Compound; Symmetry; Method; Mean Si–neighbor distance (20 nearest neighbors) [Å]
Sc4SnSiO4; Cmmm; r²SCAN; 3.534